Relaxed structures from a DFT study of Ti on Mo's site in free-standing monolayer MoSSe (Janus 2H)

They can include metastable forms and reference structures, such as a clean host or a free molecule. Learned potentials proposed many of the starting structures, and made any amorphous part.

A slab (Mo35S36Se36Ti, charge -2), relaxed in HSE06:
108
Lattice="19.289 0 0 -9.6445 16.7047 0 0 0 19" pbc="T T F"
Se 0.001 1.862 7.905
Se 3.209 1.852 7.907
Se 6.427 1.852 7.902
Se 9.645 1.853 7.901
Se 12.862 1.852 7.902
Se 16.081 1.852 7.907
Se -1.606 4.646 7.898
Se 1.606 4.646 7.898
Se 4.818 4.639 7.902
Se 8.036 4.639 7.902
Se 11.254 4.639 7.902
Se 14.471 4.64 7.902
Se -3.212 7.428 7.898
Se 0 7.428 7.899
Se 3.212 7.427 7.898
Se 6.428 7.425 7.901
Se 9.645 7.426 7.902
Se 12.861 7.426 7.901
Se -4.818 10.209 7.898
Se -1.606 10.209 7.897
Se 1.606 10.209 7.897
Se 4.818 10.208 7.898
Se 8.035 10.212 7.902
Se 11.253 10.213 7.902
Se -6.424 12.992 7.898
Se -3.212 12.991 7.899
Se 0 12.99 7.897
Se 3.212 12.99 7.899
Se 6.424 12.991 7.898
Se 9.645 13 7.907
Se -8.032 15.774 7.905
Se -4.818 15.772 7.898
Se -1.605 15.773 7.898
Se 1.606 15.773 7.898
Se 4.818 15.772 7.898
Se 8.033 15.774 7.905
Ti 0 0 9.599
Mo -1.62 2.812 9.584
Mo 1.622 2.811 9.584
Mo 4.824 2.784 9.582
Mo 8.038 2.781 9.581
Mo 11.252 2.782 9.581
Mo 14.466 2.785 9.582
Mo -3.211 5.58 9.581
Mo 0 5.58 9.582
Mo 3.211 5.58 9.581
Mo 6.428 5.569 9.581
Mo 9.645 5.568 9.581
Mo 12.861 5.57 9.581
Mo -4.818 8.355 9.58
Mo -1.606 8.358 9.58
Mo 1.606 8.358 9.58
Mo 4.818 8.355 9.58
Mo 8.035 8.353 9.581
Mo 11.254 8.353 9.581
Mo -6.418 11.134 9.581
Mo -3.209 11.135 9.58
Mo 0 11.136 9.58
Mo 3.209 11.134 9.58
Mo 6.417 11.133 9.581
Mo 9.644 11.136 9.582
Mo -8.02 13.896 9.584
Mo -4.811 13.915 9.582
Mo -1.603 13.916 9.581
Mo 1.603 13.916 9.58
Mo 4.812 13.914 9.582
Mo 8.02 13.895 9.584
Mo -6.399 16.703 9.584
Mo -3.206 16.696 9.582
Mo 0 16.699 9.581
Mo 3.206 16.695 9.581
Mo 6.399 16.702 9.584
S 0.001 1.874 11.095
S 3.214 1.855 11.093
S 6.431 1.851 11.095
S 9.645 1.852 11.095
S 12.859 1.851 11.094
S 16.076 1.855 11.092
S 4.818 4.643 11.094
S 8.036 4.639 11.095
S 11.254 4.639 11.095
S 14.471 4.643 11.094
S -1.608 4.656 11.102
S 1.608 4.656 11.102
S -3.211 7.431 11.098
S 0 7.433 11.098
S 3.211 7.431 11.097
S 6.426 7.426 11.095
S 9.645 7.426 11.095
S 12.863 7.427 11.095
S -4.815 10.208 11.098
S -1.604 10.21 11.098
S 1.605 10.21 11.097
S 4.815 10.207 11.098
S 8.032 10.211 11.094
S 11.256 10.211 11.094
S -6.416 12.984 11.103
S -3.207 12.988 11.098
S 0 12.989 11.098
S 3.207 12.988 11.098
S 6.416 12.984 11.102
S 9.645 12.994 11.092
S -8.021 15.768 11.095
S -4.808 15.769 11.103
S -1.603 15.77 11.098
S 1.603 15.77 11.098
S 4.808 15.768 11.102
S 8.022 15.767 11.095

A slab (Mo35S36Se36Ti, charge +2, net moment 2 μB), relaxed in HSE06:
108
Lattice="19.289 0 0 -9.6445 16.7047 0 0 0 19" pbc="T T F"
Se 3.21 1.851 7.936
Se 6.431 1.862 7.889
Se 9.644 1.861 7.876
Se 12.865 1.863 7.894
Se 4.827 4.638 7.891
Se 8.039 4.642 7.881
Se 11.251 4.64 7.884
Se 14.464 4.632 7.894
Se -1.611 4.67 7.888
Se 1.618 4.658 7.893
Se -3.221 7.426 7.88
Se 0.003 7.431 7.879
Se 3.223 7.427 7.877
Se 6.435 7.421 7.879
Se 9.644 7.422 7.881
Se 12.855 7.422 7.876
Se -4.824 10.201 7.875
Se -1.607 10.209 7.866
Se 1.609 10.207 7.868
Se 4.824 10.2 7.877
Se 8.041 10.205 7.891
Se 11.247 10.204 7.89
Se -6.418 12.979 7.887
Se -3.21 12.989 7.876
Se 0 12.992 7.866
Se 3.21 12.986 7.879
Se 6.42 12.974 7.892
Se 9.646 12.999 7.936
Se -4.805 15.773 7.887
Se -1.602 15.781 7.875
Se 1.602 15.781 7.88
Se 4.795 15.765 7.887
Se 16.098 1.842 7.953
Se -0.001 1.879 7.989
Se -8.024 15.769 7.965
Se 8.017 15.766 7.989
Mo 6.444 0 9.57
Mo 9.643 0.005 9.562
Mo 12.848 0.006 9.574
Mo 4.834 2.789 9.588
Mo 8.044 2.786 9.567
Mo 11.247 2.781 9.569
Mo 14.468 2.783 9.595
Mo -1.613 2.893 9.632
Mo 1.624 2.859 9.623
Mo 0.003 5.583 9.575
Mo 3.225 5.584 9.575
Mo 6.434 5.571 9.569
Mo 9.645 5.568 9.566
Mo 12.859 5.574 9.57
Mo 16.063 5.575 9.575
Mo 4.826 8.35 9.564
Mo 8.037 8.347 9.569
Mo 11.254 8.345 9.568
Mo -1.608 8.362 9.559
Mo 1.612 8.359 9.56
Mo 14.461 8.35 9.562
Mo -6.423 11.124 9.57
Mo -3.21 11.13 9.556
Mo 0 11.136 9.552
Mo 3.212 11.129 9.559
Mo 6.421 11.119 9.575
Mo 9.646 11.124 9.588
Mo -7.98 13.865 9.617
Mo -4.81 13.913 9.571
Mo -1.6 13.919 9.556
Mo 1.598 13.916 9.559
Mo 4.81 13.91 9.575
Mo 7.98 13.869 9.623
Mo -6.353 16.683 9.617
Mo 6.333 16.654 9.631
Ti -9.61 16.685 9.718
S -0.008 1.926 11.121
S 3.235 1.861 11.112
S 6.45 1.858 11.093
S 9.643 1.855 11.087
S 12.841 1.861 11.099
S 16.076 1.855 11.111
S 8.042 4.642 11.085
S 11.248 4.642 11.084
S -1.616 4.723 11.122
S 1.624 4.705 11.117
S 4.836 4.654 11.096
S 14.453 4.653 11.099
S -3.218 7.441 11.081
S 3.22 7.441 11.085
S 6.432 7.423 11.086
S 9.645 7.418 11.085
S 12.859 7.426 11.088
S 0.002 7.45 11.082
S -4.811 10.199 11.081
S -1.603 10.213 11.075
S 1.604 10.21 11.076
S 4.81 10.195 11.085
S 8.031 10.19 11.096
S 11.26 10.19 11.093
S 6.382 12.946 11.117
S -6.38 12.952 11.111
S -3.195 12.981 11.078
S -0.002 12.986 11.075
S 3.193 12.978 11.081
S 9.651 12.972 11.112
S -7.97 15.738 11.134
S 4.746 15.742 11.121
S 7.973 15.748 11.121
S -4.762 15.754 11.111
S -1.594 15.772 11.081
S 1.591 15.771 11.08

A slab (Mo35S36Se36Ti, charge +2, net moment 2 μB), relaxed in rev-vdW-DF2:
108
Lattice="19.416 0 0 -9.708 16.8147 0 0 0 19" pbc="T T F"
Se -1.618 10.276 7.85
Se 1.619 10.276 7.85
Se 0 13.079 7.85
Se 3.222 1.86 7.923
Se 6.469 1.873 7.879
Se 9.708 1.874 7.861
Se 12.949 1.874 7.879
Se 16.195 1.86 7.923
Se -1.623 4.686 7.887
Se 1.625 4.685 7.887
Se 4.857 4.665 7.878
Se 8.091 4.672 7.866
Se 11.326 4.672 7.866
Se 14.56 4.665 7.879
Se -3.241 7.475 7.861
Se 0.001 7.479 7.86
Se 3.242 7.476 7.86
Se 6.477 7.471 7.861
Se 9.708 7.472 7.866
Se 12.94 7.471 7.861
Se -4.855 10.27 7.861
Se 4.855 10.27 7.86
Se 8.097 10.277 7.878
Se 11.32 10.277 7.879
Se -6.462 13.066 7.887
Se -3.231 13.076 7.86
Se 3.232 13.076 7.86
Se 6.463 13.066 7.887
Se 9.709 13.095 7.923
Se -4.838 15.879 7.887
Se -1.613 15.885 7.861
Se 1.614 15.885 7.861
Se 4.839 15.879 7.887
Se 0 1.881 7.969
Se -8.078 15.875 7.968
Se 8.08 15.875 7.968
Mo 6.493 0.004 9.584
Mo 9.709 0.003 9.571
Mo 12.924 0.004 9.584
Mo 4.854 2.803 9.602
Mo 8.096 2.804 9.577
Mo 11.32 2.804 9.577
Mo 14.563 2.802 9.602
Mo -1.631 2.864 9.637
Mo 1.632 2.864 9.637
Mo 0.001 5.628 9.587
Mo 3.25 5.622 9.584
Mo 6.476 5.61 9.577
Mo 9.709 5.605 9.574
Mo 12.94 5.61 9.577
Mo 16.167 5.621 9.584
Mo -1.618 8.416 9.566
Mo 1.619 8.416 9.566
Mo 4.857 8.406 9.57
Mo 8.089 8.402 9.577
Mo 11.328 8.402 9.577
Mo 14.561 8.406 9.571
Mo -3.229 11.205 9.566
Mo 0.001 11.21 9.558
Mo 3.23 11.205 9.566
Mo 6.465 11.19 9.584
Mo 9.709 11.21 9.602
Mo 12.952 11.191 9.584
Mo -8.043 13.97 9.637
Mo -4.834 14.001 9.587
Mo -1.61 14.01 9.566
Mo 1.611 14.009 9.566
Mo 4.835 14.001 9.587
Mo 8.044 13.971 9.637
Mo -6.412 16.796 9.637
Mo 6.413 16.795 9.637
Ti 0.001 0 9.731
S 0.001 1.937 11.139
S 6.492 1.871 11.122
S 9.708 1.868 11.113
S 12.925 1.872 11.122
S -1.63 4.738 11.135
S 1.632 4.738 11.135
S 4.867 4.687 11.122
S 8.095 4.674 11.112
S 11.322 4.673 11.112
S 14.55 4.687 11.122
S -3.237 7.493 11.111
S 0 7.503 11.111
S 3.238 7.493 11.11
S 6.472 7.474 11.113
S 9.708 7.469 11.112
S 12.945 7.474 11.113
S -4.837 10.264 11.111
S -1.611 10.279 11.102
S 1.613 10.279 11.101
S 4.838 10.264 11.11
S 8.083 10.258 11.122
S 11.334 10.258 11.122
S -6.42 13.034 11.136
S 6.421 13.033 11.135
S -3.21 13.064 11.112
S 0.001 13.071 11.102
S 3.211 13.064 11.111
S -8.029 15.846 11.14
S 8.031 15.846 11.139
S -4.789 15.859 11.136
S -1.599 15.873 11.111
S 1.601 15.872 11.111
S 4.79 15.858 11.135
S 3.251 1.877 11.15
S 16.166 1.877 11.15
S 9.708 13.061 11.15

A slab (Mo35S36Se36Ti, charge +1, net moment 1 μB), relaxed in rev-vdW-DF2:
108
Lattice="19.416 0 0 -9.708 16.8147 0 0 0 19" pbc="T T F"
Se 1.618 10.275 7.85
Se 0.001 13.078 7.85
Se 3.222 1.856 7.922
Se 6.466 1.873 7.879
Se 9.709 1.873 7.862
Se 12.947 1.872 7.875
Se 16.189 1.863 7.913
Se -1.622 4.678 7.891
Se 1.623 4.687 7.885
Se 4.856 4.665 7.877
Se 8.091 4.67 7.866
Se 11.325 4.671 7.864
Se 14.561 4.666 7.876
Se -3.24 7.475 7.858
Se 0.001 7.478 7.859
Se 3.241 7.474 7.861
Se 6.476 7.471 7.863
Se 9.709 7.473 7.865
Se 12.94 7.47 7.862
Se -4.853 10.269 7.859
Se -1.618 10.274 7.85
Se 4.855 10.27 7.86
Se 8.096 10.277 7.876
Se 11.32 10.278 7.878
Se -6.459 13.065 7.881
Se -3.23 13.075 7.86
Se 3.232 13.075 7.857
Se 6.461 13.066 7.883
Se 9.712 13.096 7.919
Se -4.836 15.876 7.881
Se -1.612 15.883 7.859
Se 1.614 15.883 7.857
Se 4.846 15.881 7.889
Se 0.004 1.879 7.957
Se -8.072 15.871 7.965
Se 8.083 15.872 7.956
Mo 6.493 0 9.581
Mo 9.708 0.001 9.568
Mo 12.921 0 9.58
Mo -1.636 2.841 9.63
Mo 4.852 2.805 9.599
Mo 8.095 2.803 9.576
Mo 11.323 2.805 9.575
Mo 14.56 2.804 9.596
Mo 1.624 2.864 9.629
Mo -3.247 5.625 9.581
Mo 0.002 5.63 9.585
Mo 3.249 5.619 9.583
Mo 6.476 5.608 9.576
Mo 9.708 5.605 9.573
Mo 12.94 5.606 9.575
Mo -4.854 8.407 9.569
Mo -1.618 8.413 9.565
Mo 1.619 8.415 9.565
Mo 4.855 8.407 9.569
Mo 8.09 8.403 9.576
Mo 11.328 8.403 9.575
Mo -6.461 11.191 9.581
Mo -3.229 11.204 9.564
Mo 0 11.21 9.557
Mo 3.23 11.205 9.564
Mo 6.466 11.192 9.581
Mo 9.705 11.21 9.597
Mo -8.037 13.963 9.631
Mo -4.835 14.001 9.583
Mo -1.609 14.009 9.564
Mo 1.613 14.01 9.563
Mo 4.833 13.998 9.583
Mo 8.04 13.977 9.627
Mo -6.402 16.793 9.632
Mo 6.43 16.81 9.629
Ti 19.411 0.003 9.715
S 0.004 1.937 11.132
S 3.247 1.87 11.142
S 6.488 1.87 11.118
S 9.71 1.867 11.108
S 12.927 1.867 11.116
S -1.631 4.727 11.125
S 1.629 4.735 11.133
S 4.865 4.686 11.121
S 8.094 4.672 11.11
S 11.322 4.673 11.11
S 14.553 4.686 11.117
S -3.238 7.492 11.109
S 0.001 7.502 11.11
S 3.238 7.491 11.108
S 6.471 7.474 11.109
S 9.71 7.469 11.109
S 12.945 7.472 11.108
S -4.837 10.264 11.108
S -1.612 10.277 11.098
S 1.612 10.28 11.099
S 4.84 10.266 11.107
S 8.082 10.259 11.119
S 11.332 10.261 11.116
S -6.418 13.032 11.133
S 6.422 13.037 11.13
S -3.212 13.064 11.106
S 0.002 13.072 11.098
S 3.212 13.063 11.108
S 9.712 13.067 11.14
S -8.033 15.847 11.125
S 8.032 15.842 11.131
S -4.786 15.856 11.135
S -1.599 15.871 11.108
S 1.601 15.872 11.108
S 4.799 15.864 11.123
S 16.159 1.879 11.15

A slab (Mo35S36Se36Ti), relaxed in rev-vdW-DF2:
108
Lattice="19.416 0 0 -9.708 16.8147 0 0 0 19" pbc="T T F"
Se 3.223 1.861 7.916
Se 6.467 1.871 7.88
Se 9.709 1.872 7.869
Se 12.95 1.871 7.881
Se 16.195 1.86 7.918
Se -1.621 4.685 7.888
Se 1.623 4.684 7.888
Se 4.854 4.665 7.88
Se 8.09 4.671 7.87
Se 11.327 4.671 7.87
Se 14.563 4.664 7.881
Se -3.239 7.476 7.863
Se 0.001 7.48 7.862
Se 3.24 7.477 7.863
Se 6.476 7.472 7.869
Se 9.708 7.474 7.87
Se 12.941 7.472 7.868
Se -4.853 10.271 7.863
Se -1.617 10.276 7.855
Se 1.619 10.276 7.855
Se 4.854 10.271 7.864
Se 8.096 10.28 7.881
Se 11.321 10.28 7.881
Se -6.461 13.069 7.888
Se -3.229 13.075 7.862
Se 0.001 13.078 7.855
Se 3.231 13.075 7.864
Se 6.462 13.068 7.89
Se 9.708 13.096 7.919
Se -4.84 15.878 7.888
Se -1.613 15.883 7.863
Se 1.614 15.883 7.864
Se 4.841 15.877 7.89
Se 0 1.885 7.955
Se -8.075 15.872 7.955
Se 8.075 15.872 7.959
Mo 9.708 -0.001 9.573
Mo 12.922 -0.002 9.585
Mo 4.854 2.803 9.599
Mo 8.093 2.804 9.579
Mo 11.324 2.804 9.579
Mo 14.563 2.802 9.6
Mo -1.631 2.856 9.628
Mo 1.633 2.855 9.627
Mo -3.245 5.625 9.583
Mo 0.001 5.633 9.586
Mo 3.246 5.625 9.583
Mo 6.475 5.607 9.579
Mo 9.709 5.605 9.577
Mo 12.942 5.607 9.579
Mo -4.852 8.408 9.572
Mo -1.618 8.416 9.568
Mo 1.619 8.416 9.568
Mo 4.853 8.408 9.573
Mo 8.09 8.405 9.579
Mo 11.327 8.405 9.579
Mo -6.459 11.192 9.583
Mo -3.229 11.206 9.568
Mo 0.001 11.21 9.562
Mo 3.23 11.206 9.569
Mo 6.46 11.192 9.585
Mo 9.708 11.211 9.6
Mo -8.049 13.974 9.628
Mo -4.829 13.999 9.586
Mo -1.61 14.009 9.568
Mo 1.611 14.009 9.569
Mo 4.83 13.998 9.588
Mo 8.05 13.975 9.629
Mo -6.419 16.801 9.627
Mo -3.213 16.813 9.583
Mo 6.42 16.799 9.629
Ti 0.001 0.001 9.704
S 0.001 1.938 11.118
S 3.247 1.875 11.144
S 6.486 1.867 11.119
S 9.708 1.867 11.11
S 12.931 1.868 11.12
S 16.171 1.875 11.145
S -1.629 4.733 11.129
S 1.63 4.732 11.129
S 4.86 4.684 11.119
S 8.093 4.673 11.112
S 11.324 4.673 11.112
S 14.557 4.684 11.119
S -3.236 7.493 11.11
S 0.001 7.502 11.111
S 3.237 7.492 11.111
S 6.471 7.474 11.11
S 9.709 7.471 11.112
S 12.946 7.475 11.11
S -4.837 10.266 11.11
S -1.612 10.279 11.101
S 1.613 10.279 11.102
S 4.838 10.266 11.112
S 8.083 10.264 11.12
S 11.335 10.264 11.119
S -6.423 13.038 11.129
S 6.424 13.037 11.131
S -3.21 13.064 11.111
S 0 13.072 11.102
S 3.211 13.064 11.112
S 9.709 13.067 11.145
S -8.029 15.846 11.118
S 8.032 15.847 11.119
S -4.795 15.861 11.129
S -1.601 15.872 11.111
S 1.601 15.872 11.112
S 4.795 15.86 11.131

A slab (Mo35S36Se36Ti, charge -1, net moment 1 μB), relaxed in rev-vdW-DF2:
108
Lattice="19.416 0 0 -9.708 16.8147 0 0 0 19" pbc="T T F"
Se 0 1.881 7.919
Se 3.226 1.861 7.902
Se 6.468 1.868 7.885
Se 9.708 1.869 7.878
Se 12.948 1.868 7.883
Se 16.192 1.861 7.902
Se -1.619 4.683 7.883
Se 1.62 4.682 7.884
Se 4.851 4.667 7.884
Se 8.089 4.671 7.881
Se 11.326 4.671 7.88
Se 14.564 4.667 7.883
Se -3.237 7.477 7.873
Se 0.001 7.479 7.873
Se 3.237 7.477 7.874
Se 6.472 7.473 7.879
Se 9.708 7.475 7.88
Se 12.943 7.473 7.878
Se -4.851 10.273 7.874
Se -1.616 10.276 7.87
Se 1.617 10.276 7.869
Se 4.851 10.273 7.874
Se 8.092 10.28 7.884
Se 11.324 10.28 7.884
Se -6.462 13.071 7.884
Se -3.23 13.075 7.874
Se 0 13.076 7.869
Se 3.231 13.074 7.873
Se 6.463 13.071 7.883
Se 9.709 13.091 7.902
Se -8.076 15.873 7.917
Se -4.843 15.876 7.884
Se -1.615 15.879 7.874
Se 1.614 15.879 7.873
Se 4.843 15.875 7.883
Se 8.079 15.873 7.918
Mo -1.627 2.844 9.606
Mo 1.628 2.841 9.606
Mo 4.853 2.802 9.595
Mo 8.091 2.802 9.586
Mo 11.325 2.801 9.585
Mo 14.563 2.802 9.593
Mo -3.238 5.62 9.586
Mo 0 5.625 9.587
Mo 3.238 5.621 9.587
Mo 6.471 5.606 9.586
Mo 9.708 5.605 9.586
Mo 12.945 5.606 9.585
Mo -4.851 8.409 9.582
Mo -1.617 8.414 9.579
Mo 1.617 8.414 9.579
Mo 4.851 8.409 9.582
Mo 8.089 8.408 9.586
Mo 11.327 8.407 9.586
Mo -6.459 11.2 9.587
Mo -3.229 11.207 9.58
Mo 0 11.21 9.577
Mo 3.23 11.207 9.579
Mo 6.459 11.2 9.587
Mo 9.708 11.211 9.595
Mo -8.06 13.983 9.606
Mo -4.836 14.002 9.588
Mo -1.612 14.008 9.579
Mo 1.613 14.008 9.579
Mo 4.836 14.002 9.587
Mo 8.061 13.984 9.606
Ti -9.704 16.813 9.644
Mo -6.431 16.804 9.607
Mo -3.221 16.809 9.587
Mo 0 16.811 9.582
Mo 3.221 16.809 9.586
Mo 6.431 16.802 9.606
S 0 1.912 11.114
S 3.238 1.869 11.131
S 6.477 1.865 11.121
S 9.708 1.865 11.117
S 12.939 1.865 11.12
S 16.179 1.869 11.128
S -1.623 4.709 11.128
S 1.623 4.707 11.129
S 4.853 4.677 11.121
S 8.09 4.671 11.119
S 11.326 4.671 11.118
S 14.562 4.677 11.12
S -3.234 7.485 11.118
S 0 7.491 11.118
S 3.234 7.485 11.119
S 6.469 7.475 11.117
S 9.708 7.474 11.118
S 12.947 7.475 11.117
S -4.842 10.271 11.118
S -1.613 10.278 11.114
S 1.614 10.278 11.114
S 4.842 10.271 11.119
S 8.084 10.274 11.121
S 11.332 10.274 11.12
S -6.442 13.055 11.129
S -3.22 13.069 11.118
S 0.001 13.073 11.114
S 3.221 13.069 11.118
S 6.442 13.055 11.129
S 9.708 13.077 11.13
S -8.051 15.858 11.117
S -4.819 15.866 11.129
S -1.608 15.873 11.118
S 1.609 15.873 11.118
S 4.818 15.866 11.128
S 8.051 15.859 11.114

A slab (Mo35S36Se36Ti, charge -2), relaxed in rev-vdW-DF2:
108
Lattice="19.416 0 0 -9.708 16.8147 0 0 0 19" pbc="T T F"
Se 0.001 1.871 7.883
Se 3.227 1.863 7.885
Se 6.468 1.864 7.881
Se 9.709 1.865 7.881
Se 12.949 1.864 7.882
Se 16.189 1.863 7.887
Se -1.615 4.676 7.875
Se 1.615 4.676 7.875
Se 4.849 4.669 7.88
Se 8.088 4.669 7.882
Se 11.328 4.669 7.882
Se 14.568 4.669 7.882
Se -3.233 7.477 7.876
Se 0 7.478 7.876
Se 3.233 7.476 7.876
Se 6.469 7.475 7.88
Se 9.708 7.476 7.882
Se 12.946 7.475 7.88
Se -4.85 10.277 7.876
Se -1.616 10.277 7.874
Se 1.616 10.277 7.875
Se 4.85 10.276 7.876
Se 8.088 10.282 7.881
Se 11.327 10.282 7.881
Se -6.466 13.078 7.875
Se -3.232 13.076 7.876
Se 0 13.076 7.875
Se 3.233 13.076 7.877
Se 6.466 13.078 7.877
Se 9.708 13.089 7.885
Se -8.088 15.88 7.883
Se -4.851 15.876 7.875
Se -1.616 15.876 7.876
Se 1.617 15.877 7.877
Se 4.851 15.875 7.877
Se 8.088 15.879 7.885
Ti 0.001 0 9.599
Mo -1.625 2.83 9.587
Mo 1.627 2.83 9.586
Mo 4.853 2.802 9.585
Mo 8.09 2.799 9.585
Mo 11.327 2.799 9.586
Mo 14.564 2.802 9.587
Mo -3.231 5.617 9.584
Mo 0 5.619 9.584
Mo 3.231 5.616 9.584
Mo 6.468 5.606 9.584
Mo 9.708 5.605 9.585
Mo 12.947 5.607 9.585
Mo -4.848 8.411 9.583
Mo -1.616 8.414 9.582
Mo 1.616 8.414 9.582
Mo 4.848 8.411 9.583
Mo 8.087 8.409 9.585
Mo 11.329 8.41 9.585
Mo -6.459 11.209 9.584
Mo -3.229 11.208 9.582
Mo 0 11.21 9.582
Mo 3.229 11.208 9.583
Mo 6.458 11.208 9.585
Mo 9.707 11.212 9.586
Mo -8.07 13.992 9.586
Mo -4.842 14.006 9.584
Mo -1.613 14.007 9.583
Mo 1.613 14.007 9.583
Mo 4.842 14.006 9.585
Mo 8.071 13.991 9.588
Mo -6.444 16.807 9.586
Mo -3.228 16.804 9.584
Mo 0 16.808 9.584
Mo 3.229 16.804 9.586
Mo 6.444 16.807 9.589
S 0.001 1.885 11.114
S 3.232 1.866 11.112
S 6.471 1.862 11.115
S 9.708 1.863 11.117
S 12.946 1.862 11.116
S 16.186 1.866 11.114
S -1.616 4.688 11.123
S 1.617 4.687 11.123
S 4.848 4.672 11.115
S 8.087 4.669 11.116
S 11.328 4.67 11.116
S 14.568 4.673 11.116
S -3.232 7.481 11.118
S 0 7.483 11.118
S 3.231 7.48 11.118
S 6.467 7.475 11.116
S 9.708 7.476 11.116
S 12.948 7.476 11.116
S -4.846 10.276 11.118
S -1.615 10.278 11.118
S 1.614 10.277 11.118
S 4.845 10.275 11.119
S 8.085 10.28 11.115
S 11.33 10.281 11.115
S -6.457 13.071 11.123
S -3.228 13.073 11.118
S 0 13.074 11.118
S 3.227 13.073 11.119
S 6.457 13.07 11.124
S 9.708 13.083 11.114
S -8.075 15.872 11.114
S -4.84 15.871 11.123
S -1.614 15.873 11.119
S 1.614 15.873 11.119
S 4.84 15.871 11.126
S 8.078 15.873 11.115
